DFT results

GeSSe, atomically thin sheet | r2SCAN+D3(BJ) (remark: doubtful) | EA: 5.56 eV
GaInTe₂, atomically thin sheet | PBE+D3(BJ) (remark: doubtful) | EA: 3.88 eV
Ga₂SeTe, atomically thin sheet, bilayer, 180° twist, Te on top of Ga | r2SCAN+rVV10 (remark: doubtful) | EA: 4.48 eV
InGaS2, sheet, two layers, parallel, S over S | PBE+D3(BJ) (remark: doubtful) | EA: 4.21 eV
GaS, sheet, two layers, turned 180°, S over a hollow | optB88-vdW | EA: 3.80 eV
MoSe₂ (molybdenum diselenide), atomically thin sheet | HSE06@PBE | EA: 3.36 eV
GaInSSe, atomically thin sheet, bilayer, 0° twist, S atop Se | r2SCAN+D3(BJ) (remark: doubtful) | EA: 3.85 eV
SnS₂ (tin disulfide), atomically thin sheet, 2L, θ = 180°, S atop S | HSEsol | EA: 5.15 eV
InSe (indium monoselenide), atomically thin sheet, bilayer, 180° twist, Se on top of In | PBE+D3(BJ) | EA: 4.60 eV
MoTe₂ (molybdenum ditelluride), atomically thin sheet, bilayer, 0° twist, Te at the hollow site | HSE06 (remark: doubtful) | EA: 3.63 eV
BiSbSe₃, atomically thin sheet | r2SCAN+D3(BJ) (remark: doubtful) | EA: 4.86 eV
BiSbSeTe₂, atomically thin sheet | PBE+D3 | EA: 4.52 eV